{"formula": "Sr12GdBi10Cu12ScS36", "sg": "Pm", "xc": "DFT (r2SCAN)", "bulk modulus B_0 [GPa]": 55}
{"formula": "Ge(SeO3)2", "sg": "Pa-3", "case": "As on Se's site", "xc": "r2SCAN+rVV10, against HSE06's band edges", "acceptor ionization energy ΔE_A from the valence band edge [eV]": 2.60, "deepest defect level measured from the nearest band edge [eV]": 2.60}